Compound; Space group; System; Theory; Remark; Result
monoclinic ZrO2; P21/c; Ti on Zr's site next to a vacancy of O, charge 0, spin 1, on the O site with 3 Zr at a mean 2.09 Å, about C1 symmetry, nucleus: Zr with 6 O at 2.04 to 2.16 Å, 4.14 Å from the atom with the most spin; r2SCAN on HSE06 geometries; not checked against measurements; quadrupole coupling eQVzz/h of ⁹¹Zr -66.0 MHz
ordered Hf₀.₅Zr₀.₅O₂; Pc; strontium–vacancy complex (SrHf–VO), polar orthorhombic phase, Hf and Zr in alternate (001) planes, charge +1, spin 1/2, on the O site with 2 Hf and 1 Zr at a mean 2.11 Å, about C1 symmetry, nucleus: Zr with 7 O at 2.07 to 2.26 Å, 2.07 Å from the atom with the most spin; PBEsol on HSE06 geometries; this charge is never the stable one; "quadrupole coupling eQVzz/h of ⁹¹Zr -26.5 MHz; net spin on the atom (in its Voronoi cell) -0.004 electrons"